Q: What does HSE06 give for selenium at the carbon position (Se_{C}) in 3C-SiC (#216) (most stable configuration of each charge state) (remark: not checked against measurements)?
A: The change in formation energy at a hydrostatic volume change of -1.5% (charge +2, Fermi level at the valence band top) is 291 meV, the change in formation energy at a hydrostatic volume change of +1.5% (charge +2, Fermi level at the valence band top) is -284 meV, the change in formation energy at -2% biaxial strain in the (001) plane (charge +2, Fermi level at the valence band top) is 686 meV, the change in formation energy at +2% biaxial strain in the (001) plane (charge +2, Fermi level at the valence band top) is -204 meV, the change in formation energy at -1% strain under uniaxial stress along [110] (charge +2, Fermi level at the valence band top) is 274 meV and the change in formation energy at +1% strain under uniaxial stress along [110] (charge +2, Fermi level at the valence band top) is -54 meV.